DFT results

| Compound | Symmetry | System | Theory | Remark | Result |
|---|---|---|---|---|---|
| monoclinic Al4GaIn3As8 | Cm | neutral Ga(As) defect (site 2 of 8), 32-atom cell | r²SCAN | doubtful | net spin magnetic moment per cell 0.222 μB; largest local spin magnetic moment μ_spin 0.028 μB |
| (001) monoclinic IrScO4 surface | P21/c | 10.6 Å film | HISS+SOC | - | ionization energy 7.14 eV |
| hexagonal Ni3PtCo3 | P63/m | - | EAM (force field) | - | second-order elastic constant C44 61.22 GPa; Voigt-Reuss-Hill Poisson ratio ν_VRH 0.344; longitudinal acoustic velocity (polycrystalline average) 4.950 km s⁻¹; polycrystalline transverse sound velocity 2.414 km s⁻¹; elastic-constant Debye temperature T_D 359.8 K |
| cubic Rh7Y | Fm-3m | Ru(Rh) defect (next to 12 Rh), 1 in 28 | DFT-LDA | - | DOS within ~0.4 eV of E_F 1.037 states/eV per atom |
| chalcopyrite AgInS2 | I-42d | Rh substituting for Ag, 1 in 8 | WC | doubtful: the moment doesn't fit the electron count, so bands are partly filled on this k-mesh | net spin magnetic moment per cell 1.259 μB; largest local spin magnetic moment μ_spin 0.793 μB |
| tetragonal strontium titanate | I4/mcm | Ir(Ti) defect, 1 in 8 | r2SCAN+D3(BJ)-ATM | - | net spin magnetic moment per cell 1 μB; largest local spin magnetic moment μ_spin 0.506 μB |
| (010) monoclinic SnPb5Te6 surface | C2/m | 20.4 Å film | HSE | - | calculated minimum direct energy gap 0.880 eV |
| ZrTa3Nb4 | P4/mmm | Na substituting for Zr, 1 in 4 | r²SCAN | - | unit cell dimension a 4.703 angstrom; c lattice constant 6.693 angstrom; ⟨d_NN⟩ (dopant site, 8-fold coordination) 2.879 angstrom; ΔV_atom/V_atom -0.265 % |